Calculated properties

monoclinic InGaO3 [C2/m], (100) surface, 12.7 Å film by LDA => ionization energy 6.99 eV
Na4MgTe2Cl2(100) surface [No. 139], film thickness 5.9 Å by PBE => ionization energy 4.73 eV
α-Ga2O3 [R-3c], (0001) surface, 4.5 Å film by PBE => ionization energy 6.18 eV
baddeleyite (zirconium oxide), (001) surface plane, film thickness 10.4 Å by PBEsol => ionization energy 7.07 eV
PbSi5C6(10-10) surface [No. 157], film thickness 14.4 Å by r²SCAN => ionization energy 6.08 eV
SnGeSeTe(11-20) surface [No. 160], film thickness 4.2 Å by HSE06@PBE => ionization energy 5.18 eV
indium(III) antimonide-I(110) surface, film thickness 11.4 Å by LDA => ionization energy 4.70 eV; vs observed: ionisation energy 4.77 eV (single crystal, (110) face, photoelectric threshold)
MgZn2O3 [Immm], (001) surface, 9.0 Å film by PBE => ionization energy 5.39 eV